Crystal, Space group, System, Functional, Remark, Result
tetragonal titanium telluride (Ti5Te4), "I4/m, #87", "(1 0 0)-oriented surface, top layer Te, then Ti", DFT-r2SCAN, -, average surface stress (fxx + fyy)/2 (positive in tension) -0.5 N/m
pyrope (Al2Mg3O12Si3), -, substitutional Ti impurity at the Al site, r2SCAN with HSE06 band edges, -, "zero-phonon line for hole capture in charge state 0 4.46 eV; E_rel (h⁺ capture at q = 0) 1.25 eV; average phonon energy for hole capture in charge state 0 93 meV; lower limit on the Huang–Rhys factor for hole capture by a center of charge 0 13.5; ΔEb (classical, nonradiative hole capture, q = 0) 2.07 eV; vertical emission energy for radiative hole capture by the 0 state 3.21 eV"
triclinic ordered Hf0.5Zr0.5O2, "P-1, #2", -, DFT-r2SCAN, -, minimum hafnium–oxygen bond distance d_min 2.04 Å; minimum zirconium–oxygen bond distance d_min 2.05 Å
alpha-magnesium sesquicarbide, -, "substitutional Al impurity at the C site, Wyckoff 2a (0, 0, 0), at the chemical potential limit that most favors the defect", r2SCAN with HSE06 band edges, further charges may be stable, formation energy ΔEf with the Fermi level at the center of the bandgap 4.21 eV
orthorhombic O7Pr3Sb, "Cmcm, #63", "(0 0 1)-oriented surface, top layer Pr2O3, then 2 O, from the bulk band edges", DFT-HSE06, 4f levels left out, electron affinity χ 0.6 eV
zinc-blende GaSb, F-43m, Ga on Sb's site next to a vacancy of Sb, DFT-HSE06, Ga_Sb–v_Sb can rearrange into a lower defect; v_Sb can rearrange into a lower defect, association energy for Ga(Sb)^2- + V(Sb)^+ → (Ga(Sb)–V(Sb))^- (positive means attraction) 0.67 eV
Zn2TaN3, Cmc21, "O on N's site, site 8b at 0.16 0.17 0.38, in equilibrium with the phases into which the crystal would decompose", r2SCAN with HSE06 band edges, -, formation energy at the VBM for charge state +1 -1.65 eV; formation energy at the VBM for charge state -1 4.89 eV
cubic ordered GaSb0.25As0.75, "P-43m, #215", substitutional O impurity at the As site, r2SCAN+rVV10 with HSE06 band edges, -, transition level ε(+/-) measured from the VBM 0.32 eV; transition level ε(+/-) measured down from the CBM 0.51 eV
monoclinic magnesium zinc oxide (Mg5ZnO6), "C2/m, #12", Zn vacancy, r2SCAN with HSE06 band edges, further charges may be stable, "ZPL energy for electron capture by the -1 charge state 4.02 eV; Franck-Condon shift dFC for capture of an electron by a center of charge -1 1.22 eV; mean phonon energy ħω for electron capture at q = -1 66 meV; HR factor S, lower limit (e⁻ capture, charge state -1) 18.3; classical electron capture barrier for charge state -1 1.62 eV; vertical emission energy for radiative electron capture by the -1 state 2.80 eV"
MgZnSeS, R3m, interstitial H, r2SCAN with HSE06 band edges, -, transition level ε(+/-) measured from the VBM 1.65 eV; transition level ε(+/-) measured down from the CBM 1.37 eV
orthorhombic lanthanum hafnium vanadium nitride (La2HfVN5), "Cmc21, #36", "(1 0 0)-oriented surface, top layer La2HfVN5, then La2HfVN5, from the bulk band edges", DFT-HSE06, -, VBM depth below vacuum 3.9 eV
K2Mg2AsP, P4mm, "Pr on K's site, site 1b at 0.5 0.5 0.28", DFT-HSE06, 4f levels left out, transition level ε(2+/+) measured from the VBM 1.44 eV; transition level ε(2+/+) measured down from the CBM 0.83 eV; transition level ε(+/0) measured from the VBM 2.03 eV; transition level ε(+/0) measured down from the CBM 0.24 eV